Computed values

NbAu2 on AlN(0001)
functional: r2SCAN with HSE06 band edges
remark: this method failed its lab check
electron barrier: 2.51 eV
hole barrier: 3.10 eV

Si(111) contacted by ZrNi3
functional: r2SCAN with HSE06 band edges
remark: this method failed its lab check
electron barrier: 0.45 eV
hole barrier: 0.67 eV

Cr(110) on BaO(110) (rock salt structure)
functional: r2SCAN+rVV10 with HSE06 band edges
electron barrier: -0.07 eV

MoN(11-20) (P6_3mc) deposited on AlGa3N4(010) (Cm) [wurtzite (11-20)]
functional: r2SCAN+rVV10 with HSE06 band edges
remark: this method failed a lab check: a barrier's change between two metals on one substrate
electron barrier: 0.88 eV
hole barrier: 2.85 eV

a-Hf0.9Zn0.1O1.16N0.5/4H-SiC insulator-semiconductor interface
functional: r2SCAN with hybrid band edges
remark: a learned potential made the glass; this method failed a lab check: barrier for electrons
electron barrier: 0.19 eV

Cu(111) on SrO(110) (rock salt structure)
functional: r2SCAN+rVV10 with HSE06 band edges
electron barrier: 1.85 eV

PdSb2(100) (Pa-3) deposited on MgF2(100) (P4_2/mnm)
functional: r2SCAN+rVV10 with HSE06 band edges
remark: this method failed a lab check: a barrier's change between two metals on one substrate
electron barrier: 3.30 eV
hole barrier: 6.34 eV

W(100) (Pm-3n) deposited on MgF2(110) (P4_2/mnm)
functional: r2SCAN+rVV10 with HSE06 band edges
remark: this method failed a lab check: a barrier's change between two metals on one substrate
electron barrier: 2.48 eV
hole barrier: 7.16 eV

Er(0001) (P6_3/mmc) deposited on Ca4P2O(001) (I4/mmm)
functional: r2SCAN+rVV10 with HSE06 band edges
remark: this method failed a lab check: a barrier's change between two metals on one substrate; 4f levels left out
electron barrier: -0.04 eV
hole barrier: 2.08 eV

InGaP2(110) contacted by PdGe
functional: r2SCAN with HSE06 band edges
remark: this method failed a lab check: a barrier's change between two contacts on one III–V crystal; this method failed a lab check: a barrier's change between two nitrides or other such compounds on Si or Ge
electron barrier: 0.92 eV
hole barrier: 0.81 eV

Bi(0001) bonded to SrMoO4(001) (scheelite structure)
functional: r2SCAN+rVV10 with HSE06 band edges
electron barrier: 0.94 eV

monolayer GeS on In(101)
functional: r2SCAN+rVV10 with HSE06 band edges
remark: this method failed a lab check: a barrier's change between two contacts, against spectra
electron barrier: 0.852 eV
hole barrier: 1.547 eV